Relaxed structures from a DFT study of V on Si's site at the Si core of the Frank partial of vacancy type in SiC (P63mc)

They can include metastable forms and reference structures, such as a clean host or a free molecule. Learned potentials proposed many of the starting structures, and made any amorphous part.

The defect in the perfect supercell (C384Si383V, charge -1, net moment 2 μB), relaxed in r2SCAN:
768
Lattice="15.992 -20.1532 0 15.992 20.1532 0 0 0 12.3107" pbc="T T T"
C 15.991 -18.172 0
Si 17.758 -17.632 0
C 17.781 -15.726 0
Si 15.991 -15.126 0
C 10.66 -13.227 0
C 15.992 -13.227 0
C 21.323 -13.227 0
Si 14.216 -12.598 0
Si 19.545 -12.597 0
C 8.884 -10.702 0
C 14.215 -10.7 0
C 19.546 -10.7 0
Si 10.661 -10.078 0
Si 15.992 -10.079 0
Si 21.322 -10.078 0
C 10.662 -8.189 0
C 15.992 -8.188 0
C 21.323 -8.189 0
Si 7.108 -7.558 0
Si 12.439 -7.558 0
Si 17.769 -7.559 0
Si 23.099 -7.558 0
C 7.11 -5.665 0
C 12.439 -5.663 0
C 17.769 -5.663 0
C 23.099 -5.664 0
Si 5.332 -5.039 0
Si 10.662 -5.04 0
Si 15.992 -5.04 0
Si 21.323 -5.04 0
Si 26.654 -5.038 0
C 5.335 -3.153 0
C 10.664 -3.151 0
C 15.992 -3.151 0
C 21.321 -3.151 0
C 26.65 -3.15 0
Si 3.553 -2.521 0
Si 8.886 -2.52 0
Si 14.216 -2.52 0
Si 19.545 -2.52 0
Si 24.876 -2.519 0
C 30.053 -0.674 0
C 3.559 -0.628 0
C 8.889 -0.625 0
C 14.216 -0.625 0
C 19.543 -0.625 0
C 24.868 -0.625 0
Si 5.33 -0.003 0
Si 10.663 -0.002 0
Si 15.992 -0.001 0
Si 21.321 -0.002 0
Si 26.649 -0.004 0
C 5.333 1.887 0
C 10.664 1.887 0
C 15.992 1.887 0
C 21.321 1.887 0
C 26.65 1.887 0
Si 7.107 2.517 0
Si 12.439 2.518 0
Si 17.769 2.518 0
Si 23.099 2.517 0
Si 28.434 2.515 0
C 7.11 4.413 0
C 12.439 4.413 0
C 17.769 4.413 0
C 23.098 4.413 0
C 28.43 4.415 0
Si 5.33 5.035 0
Si 10.662 5.037 0
Si 15.992 5.037 0
Si 21.323 5.037 0
Si 26.656 5.035 0
C 10.662 6.925 0
C 15.992 6.925 0
C 21.322 6.925 0
Si 8.884 7.556 0
Si 14.215 7.557 0
Si 19.546 7.557 0
Si 24.877 7.556 0
C 8.884 9.451 0
C 14.215 9.451 0
C 19.546 9.451 0
Si 10.661 10.075 0
Si 15.992 10.077 0
Si 21.323 10.075 0
C 10.66 11.962 0
C 15.992 11.963 0
C 21.324 11.961 0
Si 12.438 12.596 0
Si 17.767 12.599 0
C 12.436 14.487 0
C 17.768 14.492 0
Si 15.991 15.134 0
C 15.991 17.031 0
Si 14.185 17.639 0
V 15.99 20.082 0
Si 15.108 -17.631 1.529
C 15.096 -15.725 1.549
Si 13.327 -15.114 1.541
Si 18.659 -15.115 1.537
C 13.324 -13.223 1.539
C 18.659 -13.223 1.541
Si 11.549 -12.596 1.538
Si 16.88 -12.598 1.538
C 11.549 -10.7 1.539
C 16.881 -10.7 1.539
C 22.211 -10.702 1.539
Si 7.996 -10.078 1.539
Si 13.327 -10.079 1.538
Si 18.657 -10.079 1.539
C 7.997 -8.19 1.539
C 13.327 -8.189 1.539
C 18.657 -8.189 1.539
C 23.987 -8.19 1.539
Si 9.773 -7.558 1.539
Si 15.104 -7.559 1.539
Si 20.434 -7.559 1.539
Si 25.765 -7.558 1.539
C 9.775 -5.664 1.539
C 15.104 -5.663 1.539
C 20.434 -5.663 1.539
C 25.763 -5.664 1.539
Si 7.997 -5.04 1.539
Si 13.327 -5.04 1.539
Si 18.657 -5.04 1.539
Si 23.988 -5.039 1.539
C 2.677 -3.164 1.54
C 8 -3.152 1.539
C 13.328 -3.151 1.539
C 18.657 -3.151 1.539
C 23.985 -3.151 1.539
C 29.31 -3.164 1.547
Si 6.221 -2.52 1.539
Si 11.551 -2.52 1.539
Si 16.881 -2.52 1.539
Si 22.21 -2.52 1.539
Si 27.539 -2.517 1.543
C 6.227 -0.625 1.539
C 11.553 -0.625 1.539
C 16.88 -0.625 1.539
C 22.206 -0.625 1.539
Si 7.998 -0.002 1.538
Si 13.328 -0.002 1.539
Si 18.656 -0.001 1.539
Si 23.985 -0.002 1.54
Si 29.297 -0.007 1.536
C 2.67 1.889 1.54
C 7.999 1.887 1.539
C 13.328 1.887 1.539
C 18.657 1.887 1.539
C 23.985 1.887 1.539
C 29.314 1.889 1.541
Si 4.44 2.516 1.539
Si 9.774 2.518 1.539
Si 15.104 2.518 1.539
Si 20.434 2.518 1.539
Si 25.765 2.517 1.539
C 4.446 4.414 1.54
C 9.775 4.413 1.539
C 15.104 4.413 1.539
C 20.433 4.413 1.539
C 25.764 4.413 1.539
Si 7.996 5.036 1.539
Si 13.327 5.037 1.539
Si 18.658 5.037 1.539
Si 23.989 5.036 1.539
C 7.997 6.925 1.539
C 13.327 6.925 1.539
C 18.657 6.925 1.539
C 23.987 6.926 1.539
Si 6.218 7.556 1.539
Si 11.55 7.557 1.539
Si 16.881 7.557 1.539
Si 22.212 7.556 1.539
C 11.55 9.451 1.539
C 16.881 9.451 1.539
C 22.211 9.451 1.539
Si 7.996 10.075 1.539
Si 13.327 10.076 1.539
Si 18.657 10.077 1.538
C 13.326 11.963 1.539
C 18.658 11.964 1.538
Si 15.104 12.599 1.537
Si 20.436 12.594 1.539
C 15.103 14.491 1.537
C 20.439 14.485 1.539
Si 13.324 15.112 1.542
Si 18.661 15.113 1.539
C 27.511 -0.624 1.555
Si 2.675 -0.007 1.555
Si 16.894 17.639 1.562
C 0.965 -0.674 1.664
C 15.991 -18.264 3.079
Si 17.766 -17.639 3.073
C 17.768 -15.738 3.076
Si 15.989 -15.114 3.078
C 10.66 -13.227 3.078
C 15.993 -13.223 3.079
C 21.324 -13.227 3.078
Si 14.215 -12.597 3.077
Si 19.545 -12.596 3.078
C 8.884 -10.702 3.078
C 14.215 -10.7 3.078
C 19.546 -10.7 3.078
Si 10.661 -10.078 3.078
Si 15.992 -10.079 3.078
Si 21.323 -10.078 3.078
C 10.662 -8.189 3.078
C 15.992 -8.189 3.078
C 21.322 -8.189 3.078
Si 7.108 -7.558 3.078
Si 12.438 -7.558 3.078
Si 17.769 -7.559 3.078
Si 23.099 -7.558 3.078
C 7.11 -5.665 3.078
C 12.439 -5.663 3.078
C 17.769 -5.663 3.078
C 23.098 -5.664 3.078
Si 5.332 -5.039 3.077
Si 10.662 -5.04 3.078
Si 15.992 -5.04 3.077
Si 21.322 -5.04 3.078
Si 26.652 -5.04 3.079
C 5.337 -3.153 3.079
C 10.664 -3.151 3.078
C 15.992 -3.151 3.077
C 21.321 -3.151 3.078
C 26.647 -3.153 3.08
Si 3.558 -2.517 3.077
Si 8.886 -2.52 3.078
Si 14.216 -2.52 3.077
Si 19.545 -2.52 3.078
Si 24.874 -2.52 3.079
C 3.585 -0.624 3.091
C 8.89 -0.625 3.078
C 14.216 -0.625 3.077
C 19.543 -0.625 3.078
C 24.863 -0.625 3.083
C 30.204 -0.627 3.078
Si 0.011 -0.007 3.088
Si 5.343 -0.002 3.084
Si 10.664 -0.002 3.077
Si 15.992 -0.001 3.077
Si 21.32 -0.002 3.078
Si 26.64 -0.001 3.084
C 5.337 1.889 3.079
C 10.664 1.887 3.078
C 15.992 1.887 3.077
C 21.32 1.887 3.078
C 26.648 1.889 3.081
Si 7.109 2.518 3.078
Si 12.439 2.518 3.078
Si 17.769 2.519 3.077
Si 23.099 2.518 3.078
Si 28.43 2.517 3.075
C 7.11 4.414 3.078
C 12.439 4.413 3.078
C 17.769 4.413 3.077
C 23.098 4.413 3.078
C 28.427 4.415 3.079
Si 5.33 5.035 3.078
Si 10.662 5.037 3.078
Si 15.992 5.037 3.077
Si 21.323 5.037 3.078
Si 26.653 5.036 3.078
C 10.662 6.925 3.077
C 15.992 6.925 3.077
C 21.322 6.925 3.078
Si 8.884 7.556 3.078
Si 14.215 7.557 3.077
Si 19.546 7.557 3.078
Si 24.877 7.556 3.078
C 8.884 9.45 3.078
C 14.215 9.45 3.078
C 19.546 9.451 3.077
Si 10.661 10.075 3.078
Si 15.992 10.076 3.077
Si 21.323 10.075 3.078
C 10.66 11.962 3.078
C 15.992 11.963 3.077
C 21.323 11.962 3.078
Si 12.437 12.594 3.079
Si 17.769 12.596 3.078
C 12.435 14.484 3.08
C 17.769 14.487 3.078
Si 15.989 15.112 3.08
C 15.987 16.989 3.086
Si 14.215 17.632 3.075
Si 15.105 -17.636 4.614
C 15.102 -15.738 4.618
Si 13.326 -15.118 4.616
Si 18.655 -15.119 4.615
C 13.326 -13.226 4.617
C 18.658 -13.227 4.617
Si 11.55 -12.597 4.616
Si 16.881 -12.596 4.617
C 11.55 -10.701 4.616
C 16.881 -10.7 4.617
C 22.211 -10.702 4.617
Si 7.996 -10.078 4.617
Si 13.327 -10.079 4.616
Si 18.657 -10.078 4.617
C 7.997 -8.19 4.617
C 13.327 -8.189 4.617
C 18.657 -8.188 4.617
C 23.987 -8.19 4.616
Si 9.773 -7.558 4.617
Si 15.104 -7.559 4.616
Si 20.434 -7.558 4.616
Si 25.764 -7.559 4.617
C 9.775 -5.664 4.617
C 15.104 -5.663 4.616
C 20.433 -5.664 4.616
C 25.762 -5.665 4.617
Si 7.997 -5.04 4.617
Si 13.328 -5.04 4.616
Si 18.657 -5.04 4.616
Si 23.987 -5.04 4.617
C 8.001 -3.152 4.617
C 13.329 -3.151 4.616
C 18.656 -3.151 4.616
C 23.983 -3.152 4.617
C 29.315 -3.153 4.617
C 2.666 -3.15 4.616
Si 6.223 -2.519 4.617
Si 11.552 -2.52 4.616
Si 16.88 -2.52 4.616
Si 22.209 -2.52 4.617
Si 27.54 -2.52 4.617
C 0.888 -0.624 4.637
C 6.234 -0.625 4.621
C 11.554 -0.625 4.616
C 16.879 -0.625 4.616
C 22.204 -0.625 4.618
C 27.536 -0.625 4.618
Si 2.667 -0.005 4.617
Si 8.003 -0.002 4.619
Si 13.328 -0.002 4.616
Si 18.656 -0.001 4.616
Si 23.981 -0.001 4.619
Si 29.319 -0.004 4.614
C 2.666 1.887 4.616
C 8.001 1.888 4.617
C 13.328 1.887 4.616
C 18.656 1.887 4.616
C 23.984 1.888 4.617
C 29.316 1.888 4.616
Si 4.441 2.516 4.616
Si 9.774 2.518 4.617
Si 15.104 2.518 4.616
Si 20.433 2.519 4.616
Si 25.764 2.519 4.617
C 4.443 4.413 4.616
C 9.775 4.413 4.617
C 15.104 4.413 4.616
C 20.433 4.413 4.616
C 25.762 4.414 4.617
Si 7.996 5.036 4.617
Si 13.327 5.037 4.616
Si 18.657 5.037 4.616
Si 23.988 5.037 4.617
C 7.997 6.925 4.617
C 13.327 6.925 4.616
C 18.657 6.925 4.616
C 23.987 6.926 4.617
Si 6.219 7.556 4.617
Si 11.55 7.556 4.616
Si 16.881 7.557 4.616
Si 22.211 7.557 4.617
C 11.55 9.45 4.616
C 16.88 9.45 4.616
C 22.211 9.451 4.617
Si 7.996 10.075 4.616
Si 13.326 10.074 4.617
Si 18.657 10.076 4.616
C 13.326 11.96 4.617
C 18.658 11.963 4.617
Si 15.102 12.594 4.617
Si 20.434 12.596 4.616
C 15.101 14.483 4.618
C 20.435 14.49 4.616
Si 13.325 15.114 4.617
Si 18.656 15.117 4.616
Si 16.877 17.637 4.617
C 15.989 -18.263 6.155
Si 17.767 -17.638 6.155
C 17.769 -15.74 6.155
Si 15.991 -15.118 6.155
C 10.661 -13.227 6.155
C 15.993 -13.226 6.155
C 21.323 -13.228 6.155
Si 14.216 -12.598 6.155
Si 19.545 -12.598 6.155
C 8.884 -10.702 6.155
C 14.215 -10.701 6.155
C 19.546 -10.701 6.155
Si 10.662 -10.079 6.155
Si 15.992 -10.078 6.155
Si 21.322 -10.079 6.155
C 10.662 -8.189 6.155
C 15.992 -8.188 6.155
C 21.322 -8.19 6.155
Si 7.108 -7.558 6.155
Si 12.439 -7.559 6.155
Si 17.769 -7.558 6.155
Si 23.099 -7.559 6.155
C 7.109 -5.664 6.155
C 12.44 -5.664 6.155
C 17.769 -5.663 6.155
C 23.097 -5.665 6.155
Si 5.33 -5.038 6.155
Si 10.663 -5.04 6.155
Si 15.992 -5.04 6.155
Si 21.322 -5.04 6.155
Si 26.652 -5.04 6.155
C 5.334 -3.151 6.155
C 10.665 -3.152 6.155
C 15.992 -3.151 6.155
C 21.319 -3.152 6.155
C 26.649 -3.152 6.155
Si 3.554 -2.518 6.155
Si 8.888 -2.52 6.155
Si 14.216 -2.52 6.155
Si 19.544 -2.52 6.155
Si 24.874 -2.52 6.155
C 3.561 -0.625 6.155
C 8.895 -0.625 6.155
C 14.216 -0.625 6.155
C 19.541 -0.625 6.155
C 24.871 -0.625 6.155
C 30.203 -0.625 6.155
Si 0 -0.001 6.155
Si 5.335 -0.003 6.155
Si 10.666 -0.002 6.155
Si 15.992 -0.001 6.155
Si 21.318 -0.001 6.155
Si 26.651 -0.002 6.155
C 5.334 1.887 6.155
C 10.665 1.887 6.155
C 15.992 1.887 6.155
C 21.319 1.888 6.155
C 26.65 1.888 6.155
Si 7.108 2.517 6.155
Si 12.44 2.518 6.155
Si 17.769 2.519 6.155
Si 23.098 2.519 6.155
Si 28.431 2.516 6.155
C 7.109 4.413 6.155
C 12.44 4.413 6.155
C 17.769 4.413 6.155
C 23.097 4.414 6.155
C 28.428 4.414 6.155
Si 5.329 5.035 6.155
Si 10.662 5.037 6.155
Si 15.992 5.037 6.155
Si 21.322 5.037 6.155
Si 26.653 5.036 6.155
C 10.662 6.925 6.155
C 15.992 6.925 6.155
C 21.322 6.926 6.155
Si 8.884 7.556 6.155
Si 14.215 7.556 6.155
Si 19.546 7.557 6.155
Si 24.877 7.556 6.155
C 14.215 9.449 6.155
C 8.884 9.451 6.155
C 19.546 9.451 6.155
Si 10.661 10.075 6.155
Si 15.992 10.075 6.155
Si 21.323 10.076 6.155
C 10.66 11.962 6.155
C 15.992 11.961 6.155
C 21.323 11.964 6.155
Si 12.438 12.595 6.155
Si 17.768 12.596 6.155
C 12.435 14.487 6.155
C 17.768 14.489 6.155
Si 15.989 15.114 6.155
C 15.99 16.998 6.155
Si 14.214 17.634 6.155
Si 15.105 -17.636 7.697
C 15.102 -15.738 7.693
Si 13.326 -15.118 7.694
Si 18.655 -15.119 7.695
C 13.326 -13.226 7.694
C 18.658 -13.227 7.694
Si 11.55 -12.597 7.694
Si 16.881 -12.596 7.694
C 11.55 -10.701 7.694
C 16.881 -10.7 7.693
C 22.211 -10.702 7.694
Si 7.996 -10.078 7.694
Si 13.327 -10.079 7.694
Si 18.657 -10.078 7.694
C 7.997 -8.19 7.694
C 13.327 -8.189 7.694
C 18.657 -8.188 7.694
C 23.987 -8.19 7.694
Si 9.773 -7.558 7.694
Si 15.104 -7.559 7.694
Si 20.434 -7.558 7.694
Si 25.764 -7.559 7.694
C 9.775 -5.664 7.694
C 15.104 -5.663 7.694
C 20.433 -5.664 7.694
C 25.762 -5.665 7.693
Si 7.997 -5.04 7.694
Si 13.328 -5.04 7.694
Si 18.657 -5.04 7.694
Si 23.987 -5.04 7.694
C 8.001 -3.152 7.693
C 13.329 -3.151 7.694
C 18.656 -3.151 7.694
C 23.983 -3.152 7.693
C 29.315 -3.153 7.693
C 2.666 -3.15 7.694
Si 6.223 -2.519 7.694
Si 11.552 -2.52 7.694
Si 16.88 -2.52 7.694
Si 22.209 -2.52 7.693
Si 27.54 -2.52 7.694
C 0.888 -0.624 7.674
C 6.234 -0.625 7.69
C 11.554 -0.625 7.695
C 16.879 -0.625 7.694
C 22.204 -0.625 7.692
C 27.536 -0.625 7.692
Si 2.667 -0.005 7.694
Si 8.003 -0.002 7.692
Si 13.328 -0.002 7.694
Si 18.656 -0.001 7.694
Si 23.981 -0.001 7.692
Si 29.319 -0.004 7.697
C 2.666 1.887 7.694
C 8.001 1.888 7.693
C 13.328 1.887 7.694
C 18.656 1.887 7.694
C 23.984 1.888 7.693
C 29.316 1.888 7.694
Si 4.441 2.516 7.695
Si 9.774 2.518 7.694
Si 15.104 2.518 7.694
Si 20.433 2.519 7.694
Si 25.764 2.519 7.693
C 4.443 4.413 7.694
C 9.775 4.413 7.694
C 15.104 4.413 7.694
C 20.433 4.413 7.694
C 25.762 4.414 7.693
Si 7.996 5.036 7.694
Si 13.327 5.037 7.694
Si 18.657 5.037 7.694
Si 23.988 5.037 7.694
C 7.997 6.925 7.694
C 13.327 6.925 7.694
C 18.657 6.925 7.694
C 23.987 6.926 7.694
Si 6.219 7.556 7.694
Si 11.55 7.556 7.694
Si 16.88 7.557 7.694
Si 22.211 7.557 7.694
C 11.55 9.45 7.694
C 16.88 9.45 7.694
C 22.211 9.451 7.694
Si 7.996 10.075 7.694
Si 13.326 10.074 7.694
Si 18.657 10.076 7.694
C 13.326 11.96 7.693
C 18.658 11.963 7.694
Si 15.102 12.594 7.693
Si 20.434 12.596 7.694
C 15.101 14.483 7.692
C 20.435 14.49 7.694
Si 13.325 15.114 7.694
Si 18.656 15.117 7.695
Si 16.877 17.637 7.693
C 15.991 -18.264 9.231
Si 17.766 -17.639 9.237
C 17.768 -15.738 9.234
Si 15.989 -15.114 9.232
C 10.66 -13.227 9.233
C 15.993 -13.223 9.231
C 21.324 -13.227 9.232
Si 14.215 -12.597 9.233
Si 19.545 -12.596 9.232
C 8.884 -10.702 9.233
C 14.215 -10.7 9.233
C 19.546 -10.7 9.232
Si 10.661 -10.078 9.233
Si 15.992 -10.079 9.233
Si 21.323 -10.078 9.233
C 10.662 -8.189 9.233
C 15.992 -8.189 9.233
C 21.322 -8.189 9.233
Si 7.108 -7.558 9.233
Si 12.438 -7.558 9.233
Si 17.769 -7.559 9.233
Si 23.099 -7.558 9.233
C 7.11 -5.665 9.232
C 12.439 -5.663 9.233
C 17.769 -5.663 9.233
C 23.098 -5.664 9.233
Si 5.332 -5.039 9.233
Si 10.662 -5.04 9.233
Si 15.992 -5.04 9.233
Si 21.322 -5.04 9.233
Si 26.652 -5.04 9.232
C 5.337 -3.153 9.232
C 10.664 -3.151 9.233
C 15.992 -3.151 9.233
C 21.321 -3.151 9.233
C 26.647 -3.153 9.23
Si 3.558 -2.517 9.233
Si 8.886 -2.52 9.233
Si 14.216 -2.52 9.233
Si 19.545 -2.52 9.233
Si 24.874 -2.52 9.231
C 3.585 -0.624 9.22
C 8.89 -0.625 9.233
C 14.216 -0.625 9.233
C 19.543 -0.625 9.233
C 24.863 -0.625 9.227
C 30.204 -0.627 9.233
Si 0.011 -0.007 9.223
Si 5.343 -0.002 9.227
Si 10.664 -0.002 9.233
Si 15.992 -0.001 9.233
Si 21.32 -0.002 9.233
Si 26.64 -0.001 9.227
C 5.337 1.889 9.232
C 10.664 1.887 9.233
C 15.992 1.887 9.233
C 21.32 1.887 9.233
C 26.648 1.889 9.23
Si 7.109 2.518 9.232
Si 12.439 2.518 9.233
Si 17.769 2.519 9.233
Si 23.099 2.518 9.233
Si 28.43 2.517 9.235
C 7.11 4.414 9.232
C 12.439 4.413 9.233
C 17.769 4.413 9.233
C 23.098 4.413 9.233
C 28.427 4.415 9.231
Si 5.33 5.035 9.233
Si 10.662 5.037 9.233
Si 15.992 5.037 9.233
Si 21.323 5.037 9.233
Si 26.653 5.036 9.232
C 10.662 6.925 9.233
C 15.992 6.925 9.233
C 21.322 6.925 9.233
Si 8.884 7.556 9.233
Si 14.215 7.557 9.233
Si 19.546 7.557 9.233
Si 24.877 7.556 9.233
C 8.884 9.45 9.233
C 14.215 9.45 9.233
C 19.546 9.451 9.233
Si 10.661 10.075 9.233
Si 15.992 10.076 9.233
Si 21.323 10.075 9.233
C 10.66 11.962 9.233
C 15.992 11.963 9.233
C 21.323 11.962 9.232
Si 12.437 12.594 9.232
Si 17.769 12.596 9.233
C 12.435 14.484 9.23
C 17.769 14.487 9.232
Si 15.989 15.112 9.23
C 15.987 16.989 9.225
Si 14.215 17.632 9.235
C 0.965 -0.674 10.646
Si 16.894 17.638 10.748
Si 15.108 -17.631 10.781
C 15.096 -15.725 10.761
Si 13.327 -15.114 10.77
Si 18.659 -15.115 10.773
C 13.324 -13.223 10.771
C 18.659 -13.223 10.77
Si 11.549 -12.596 10.772
Si 16.88 -12.598 10.772
C 11.549 -10.7 10.772
C 16.881 -10.7 10.772
C 22.211 -10.702 10.772
Si 7.996 -10.078 10.772
Si 13.327 -10.079 10.772
Si 18.657 -10.079 10.771
C 7.997 -8.19 10.772
C 13.327 -8.189 10.772
C 18.657 -8.189 10.772
C 23.987 -8.19 10.772
Si 9.773 -7.558 10.772
Si 15.104 -7.559 10.772
Si 20.434 -7.559 10.772
Si 25.765 -7.558 10.772
C 9.775 -5.664 10.771
C 15.104 -5.663 10.772
C 20.434 -5.663 10.772
C 25.763 -5.664 10.772
Si 7.997 -5.04 10.772
Si 13.327 -5.04 10.772
Si 18.657 -5.04 10.772
Si 23.988 -5.039 10.772
C 2.677 -3.164 10.77
C 8 -3.152 10.771
C 13.328 -3.151 10.772
C 18.657 -3.151 10.772
C 23.985 -3.151 10.771
C 29.31 -3.164 10.764
Si 6.221 -2.52 10.772
Si 11.551 -2.52 10.772
Si 16.881 -2.52 10.772
Si 22.21 -2.52 10.772
Si 27.539 -2.517 10.768
C 6.227 -0.625 10.771
C 11.553 -0.625 10.772
C 16.88 -0.625 10.772
C 22.206 -0.625 10.771
C 27.511 -0.624 10.755
Si 2.675 -0.007 10.755
Si 7.998 -0.002 10.772
Si 13.328 -0.002 10.772
Si 18.656 -0.001 10.772
Si 23.985 -0.002 10.771
Si 29.297 -0.007 10.774
C 2.67 1.889 10.771
C 7.999 1.887 10.772
C 13.328 1.887 10.772
C 18.657 1.887 10.772
C 23.985 1.887 10.771
C 29.314 1.889 10.77
Si 4.44 2.516 10.771
Si 9.774 2.518 10.772
Si 15.104 2.518 10.772
Si 20.434 2.518 10.772
Si 25.765 2.517 10.772
C 4.446 4.414 10.771
C 9.775 4.413 10.772
C 15.104 4.413 10.772
C 20.433 4.413 10.772
C 25.764 4.413 10.772
Si 7.996 5.036 10.772
Si 13.327 5.037 10.772
Si 18.658 5.037 10.772
Si 23.989 5.036 10.772
C 7.997 6.925 10.772
C 13.327 6.925 10.772
C 18.657 6.925 10.772
C 23.987 6.926 10.772
Si 6.218 7.556 10.772
Si 11.55 7.557 10.772
Si 16.881 7.557 10.772
Si 22.212 7.556 10.772
C 11.55 9.451 10.772
C 16.881 9.451 10.772
C 22.211 9.451 10.771
Si 7.996 10.075 10.772
Si 13.327 10.076 10.772
Si 18.657 10.077 10.772
C 13.326 11.963 10.772
C 18.658 11.964 10.772
Si 15.104 12.599 10.773
Si 20.436 12.594 10.772
C 15.103 14.491 10.773
C 20.439 14.485 10.772
Si 13.324 15.112 10.769
Si 18.661 15.113 10.772
